At the r²SCAN level, the V_Ga defect at the 90° Shockley partial with Ga core in gallium antimonide GaSb (space group F-43m) (Burgers vector 1/6⟨112⟩, line along ⟨110⟩, glide plane (111), core structure: glide set, with the double-period reconstruction, one defect per 17.3 Å of line) (remark: not checked against measurements) shows a bulk defect level (0/-1) above Ev of 0.06 eV, a bulk defect level (-1/-2) above Ev of 0.15 eV and a bulk defect level (-2/-3) above Ev of 0.28 eV.
According to r²SCAN, Cr on Si's site at the threading edge (a-type) dislocation in SiC (space group P63mc) (4H polytype, Burgers vector 1/3⟨11-20⟩, line along [0001], glide plane (1-100), lowest core structure found, one defect per 10.1 Å of line) (remark: not checked against measurements) has a core-site defect level (0/-1) above bulk Ev of 1.14 eV and a bulk defect level (0/-1) above Ev of 2.19 eV.
According to r²SCAN, Ga on Si's site at the Frank partial of vacancy type in Si (space group Fd-3m) (Burgers vector 1/3⟨111⟩, line along ⟨110⟩, fault plane (111), core structure: 5/7 ring, with every atom fourfold, one defect per 15.4 Å of line) (remark: not checked against measurements) has a core-site defect level (+1/0) above bulk Ev of 0.25 eV and a core-site defect level (0/-1) above bulk Ev of 0.37 eV.
At the r²SCAN level, Sn dopant on the C lattice site at the Shockley partial with 30° between its line and Burgers vector in C (space group Fd-3m) (Burgers vector 1/6⟨112⟩, line along ⟨110⟩, glide plane (111), core structure: glide set, with its core atoms paired along the line, one defect per 10.1 Å of line) (remark: not checked against measurements) shows a core-site defect level (0/-1) above bulk Ev of 3.42 eV and a core-site defect level (-1/-2) above bulk Ev of 3.69 eV.